Simulation summary

TiZrSn2Bi2 (space group P4mm) by r2SCAN => ρ_calc 9.128 g/cc, average nearest-neighbour interatomic distance 2.991 Å, unit cell dimension a 4.062 Å, cell length c 8.760 Å, average Bi-site bond length (5 nearest neighbors) 3.086 Å
B2Ga5InSb8 (space group R3m) by r2SCAN => ρ_calc 5.635 g/cc, average nearest-neighbour interatomic distance 2.529 Å, unit cell dimension a 4.223 Å, cell length c 83.52 Å, mean first-shell distance at the Sb site 2.595 Å
Lu3N4Zr2 (space group P-3m1) by r2SCAN => ρ_calc 9.851 g/cc, average nearest-neighbour interatomic distance 2.314 Å, unit cell dimension a 3.300 Å, cell length c 13.64 Å, mean first-shell distance at the Lu site 2.340 Å
Ag3O4P (space group I-42m) by r2SCAN => ρ_calc 6.074 g/cc, average nearest-neighbour interatomic distance 1.846 Å, unit cell dimension a 4.874 Å, cell length c 9.634 Å, average Ag-site bond length (4 nearest neighbors) 2.347 Å [measured: Ag3O4P (cubic, P-43n): density = 6.37 g/cm³ (298 K)]
Au2CuY (space group P4/mmm) by r2SCAN => ρ_calc 11.90 g/cc, average nearest-neighbour interatomic distance 2.964 Å, unit cell dimension a 4.354 Å, cell length c 4.022 Å, average Cu-site bond length (12 nearest neighbors) 3.002 Å
Sn5Si3C2 (space group R3m) by PBEsol => ρ_calc 5.870 g/cc, average nearest-neighbour interatomic distance 2.374 Å, unit cell dimension a 3.232 Å, cell length c 65.85 Å, mean first-shell distance at the Sn site 2.724 Å
ZnCdS2 (space group Pmc21) by r2SCAN => ρ_calc 4.499 g/cc, average nearest-neighbour interatomic distance 2.387 Å, mean bond length at the Cd site for 4-fold coordination 2.535 Å, mean bond length at the Zn site for 4-fold coordination 2.348 Å
CaGaZn (space group P63/mmc), under 0.5 GPa pressure by PBEsol => ρ_calc 4.787 g/cc, average nearest-neighbour interatomic distance 2.745 Å, average Ga-site bond length (10 nearest neighbors) 2.997 Å
CaEuSn4 (space group P2/m) by PBEsol => ρ_calc 6.266 g/cc, average nearest-neighbour interatomic distance 2.994 Å, mean bond length at the Ca site for 6-fold coordination 3.194 Å, mean bond length at the Eu site for 6-fold coordination 3.229 Å
Cu2GaP4Sn (space group I-4) by r2SCAN => ρ_calc 4.605 g/cc, average nearest-neighbour interatomic distance 2.301 Å, unit cell dimension a 5.432 Å, cell length c 10.74 Å, average Ga-site bond length (4 nearest neighbors) 2.358 Å
AuInSn (space group P2/m) by PBEsol => ρ_calc 10.54 g/cc, average nearest-neighbour interatomic distance 2.931 Å, unit cell dimension a 6.491 Å, lattice parameter b 3.095 Å, cell length c 6.981 Å, β (conventional cell) 104.7 °
CdO3Sn (space group R3c) by r2SCAN => ρ_calc 7.481 g/cc, average nearest-neighbour interatomic distance 2.081 Å, unit cell dimension a 5.531 Å, cell length c 14.03 Å, d_min(Sn–any atom) 2.049 Å [measured: CdO3Sn (perovskite type, Pnma): density = 7.615 g/cm³ (X-ray cell volume)]
RhPtZnGa (space group Pmmm) by r2SCAN => ρ_calc 12.95 g/cc, average nearest-neighbour interatomic distance 2.622 Å, unit cell dimension a 3.307 Å, lattice parameter b 4.071 Å, cell length c 4.126 Å, average Ga-site bond length (12 nearest neighbors) 2.721 Å
AlGaO8P2 (space group Cm) by r2SCAN => ρ_calc 3.647 g/cc, average nearest-neighbour interatomic distance 1.636 Å, unit cell dimension a 10.38 Å, lattice parameter b 3.480 Å, β (conventional cell) 103.1 °, mean first-shell distance at the P site 1.642 Å
Ge4TeSSe6 (space group P3m1) by rVV10 => ρ_calc 5.338 g/cc, average nearest-neighbour interatomic distance 2.596 Å, unit cell dimension a 7.357 Å, cell length c 6.133 Å, mean bond length at the S site for 3-fold coordination 2.474 Å, mean bond length at the Te site for 3-fold coordination 2.930 Å
HgCd3STe3 (space group Amm2) by PBEsol => ρ_calc 6.224 g/cc, average nearest-neighbour interatomic distance 2.670 Å, unit cell dimension a 4.483 Å, lattice parameter b 8.983 Å, cell length c 12.62 Å, mean first-shell distance at the Cd site 2.692 Å